Calculated properties

Task: estimate the PET-OMAD-S (machine-learned potential) result for the (010) surface of ordered Sb₂Se₀.₅Te₂.₅ [C2/m] (slab thickness = 6.3 Å).
Answer: surface energy γ 0.4 J/m2

Q: What does GGA-PBEsol give for the (001) surface of tetragonal tungsten silicide (slab thickness = 11.7 Å)?
A: The surface energy γ is 2.8 J/m2.

Task: estimate the GGA-PBE result for the (001) surface of NbWSi₄ [I4₁/amd] (slab thickness = 16.0 Å) (remark: doubtful: it includes the strain energy of another functional's geometry).
Answer: surface energy γ 2.2 J/m2

Task: estimate the r2SCAN meta-GGA result for the (100) surface of Ca2CuO2Cl2 [I4/mmm] (3.8 Å film) (remark: doubtful: it includes the strain energy of another functional's geometry).
Answer: surface energy γ 0.7 J/m2

Q: What does r2SCAN meta-GGA give for the (11-20) surface of ZnHgSeTe [P3m1] (slab thickness = 6.5 Å)?
A: The surface energy γ is 0.2 J/m2.

Task: estimate the r2SCAN meta-GGA result for the (11-20) surface of NbTiC₂ [R-3m] (slab thickness = 6.2 Å).
Answer: surface energy γ 3.6 J/m2

Q: What does GGA-PBEsol give for the (100) surface of Al₂InP₃ [I-4m2] (slab thickness = 5.9 Å)?
A: The surface energy γ is 0.9 J/m2.

Q: What does GGA-PBE give for the (11-20) surface of CdPbTe₂ [R-3m] (slab thickness = 8.8 Å) (remark: doubtful: it includes the strain energy of another functional's geometry)?
A: The surface energy γ is 0.1 J/m2.

Q: What does GGA-PBE give for the (11-20) surface of IrRu [P-6m2] (slab thickness = 8.2 Å)?
A: The surface energy γ is 3.3 J/m2.

Task: estimate the GGA-PBEsol result for the (100) surface of HfCo₂Si₂ [I4/mmm] (slab thickness = 7.4 Å).
Answer: surface energy γ 2.9 J/m2

Q: What does GGA-PBE give for the (11-20) surface of ordered In₀.₅Al₀.₅Bi [R-3m] (slab thickness = 4.3 Å)?
A: The surface energy γ is 0.3 J/m2.

Q: What does GGA-PBE give for the (010) surface of Ti₂CaO₅ [Pmmn] (slab thickness = 11.8 Å)?
A: The surface energy γ is 0.6 J/m2.

Q: What does r²SCAN+rVV10 give for the (111) surface of L12 Fe3Pd [Pm-3m] (8.5 Å film) (remark: doubtful: it includes the strain energy of another functional's geometry)?
A: The surface energy γ is 2.3 J/m2.

Q: What does GGA-PBE give for the (100) surface of α-cristobalite-like CO2 [P41212] (6.1 Å film)?
A: The surface energy γ is -0.8 J/m2.

Q: What does WC give for the (11-20) surface of Cd₄MgSe₃Te₂ [R3m] (slab thickness = 6.6 Å) (remark: doubtful: it includes the strain energy of another functional's geometry)?
A: The surface energy γ is 0.4 J/m2.

Q: What does GGA-PBEsol give for the (11-20) surface of Zn₃SSeTe [P3m1] (slab thickness = 6.1 Å) (remark: doubtful: it includes the strain energy of another functional's geometry)?
A: The surface energy γ is 0.4 J/m2.